Computed values

Q: What does r2SCAN on HSE06 geometries give for the point defect Fe_Si in disilicon dinitride oxide (Si2N2O) in Cmc21, #36 (charge +1, spin 3/2, about C1 symmetry, nucleus: O with 1 Si at 1.64 Å and 1 Fe at 1.74 Å, 1.74 Å from the atom with the most spin) (remark: the ground state is unsure; in a test radical the isotropic part was over 25% off the all-electron value)?
A: The ¹⁷O isotropic hyperfine coupling constant is -17.5 MHz and the electron–nuclear dipolar coupling constant T for ¹⁷O (A∥ = A_iso + 2T) is -6.18 MHz.

Q: What does r2SCAN on HSE06 geometries give for the point defect Li_i in quartz (silica) in P3221, #154 (charge 0, spin 1/2, about C1 symmetry, nucleus: O with 2 Si at 1.60 to 1.61 Å, 3.46 Å from the atom with the most spin) (remark: this charge is never the stable one; its structure isn't quite that of the measured centre; in a test radical the isotropic part was over 25% off the all-electron value)?
A: The ¹⁷O isotropic hyperfine coupling constant is -22.6 MHz and the electron–nuclear dipolar coupling constant T for ¹⁷O (A∥ = A_iso + 2T) is -1.57 MHz.

Q: What does DD-PBE0 on HSE06 geometries give for the point defect Ru_Hf in monoclinic hafnium oxide in P21/c, #14 (charge 0, spin 1, about C1 symmetry, nucleus: O with 1 Ru at 1.92 Å and 2 Hf at 2.07 to 2.16 Å, 1.92 Å from the atom with the most spin)?
A: The ¹⁷O isotropic hyperfine coupling constant is -3.64 MHz, the electron–nuclear dipolar coupling constant T for ¹⁷O (A∥ = A_iso + 2T) is -6.35 MHz, the ¹⁷O NQCC is -4.55 MHz and the ∫(ρ↑ − ρ↓) dV over the atom's Voronoi cell is 0.104 electrons.

Q: What does r2SCAN on HSE06 geometries give for the point defect F_O in rutile titanium dioxide in P42/mnm, #136 (charge 0, spin 1/2, about Cs symmetry, nucleus: O with 3 Ti at 1.88 to 1.98 Å, 1.98 Å from the atom with the most spin) (remark: in a test radical the isotropic part was over 25% off the all-electron value)?
A: The ¹⁷O isotropic hyperfine coupling constant is 4.92 MHz and the electron–nuclear dipolar coupling constant T for ¹⁷O (A∥ = A_iso + 2T) is -2.93 MHz.

Q: What does r2SCAN on HSE06 geometries give for the point defect La_Zr in baddeleyite (zirconia) (charge +2, spin 3/2, about C1 symmetry, nucleus: O with 2 Zr at 2.06 to 2.24 Å, 1 O at 2.31 Å and 1 La at 2.37 Å, 6.0 Å from the atom with the most spin, mean of 2 alike) (remark: a lower, rearranged state exists; in a test radical the isotropic part was over 25% off the all-electron value)?
A: The ¹⁷O isotropic hyperfine coupling constant is -26.6 MHz and the electron–nuclear dipolar coupling constant T for ¹⁷O (A∥ = A_iso + 2T) is -25.2 MHz.

Q: What does r2SCAN on HSE06 geometries give for the point defect N_i in zinc oxide (ZnO) (charge +2, spin 1/2, about Cs symmetry, nucleus: O with 1 N at 1.36 Å and 1 Zn at 2.04 Å, 1.36 Å from the atom with the most spin) (remark: this charge is never the stable one; in a test radical the isotropic part was over 25% off the all-electron value)?
A: The ¹⁷O isotropic hyperfine coupling constant is -25.8 MHz and the electron–nuclear dipolar coupling constant T for ¹⁷O (A∥ = A_iso + 2T) is -25.1 MHz.

Task: estimate the r2SCAN on HSE06 geometries result for the point defect Va_O in alpha-alumina in R-3c, #167 (charge +1, spin 1/2, about C2 symmetry, nucleus: O with 4 Al at 1.87 to 1.96 Å, 3.25 Å from the atom with the most spin, mean of 2 alike) (remark: in a test radical the isotropic part was over 25% off the all-electron value).
Answer: ¹⁷O isotropic hyperfine coupling constant -26.1 MHz and electron–nuclear dipolar coupling constant T for ¹⁷O (A∥ = A_iso + 2T) -5.10 MHz

Task: estimate the r2SCAN on HSE06 geometries result for Si on Hf's site in HfSiO4 in I41/amd (charge +2, spin 1, about C1 symmetry, nucleus: O with 1 Si at 1.64 Å and 2 Hf at 2.15 to 2.23 Å, 4.46 Å from the atom with the most spin) (remark: a lower, rearranged state exists; in a test radical the isotropic part was over 25% off the all-electron value).
Answer: ¹⁷O isotropic hyperfine coupling constant -10.9 MHz and electron–nuclear dipolar coupling constant T for ¹⁷O (A∥ = A_iso + 2T) -10.1 MHz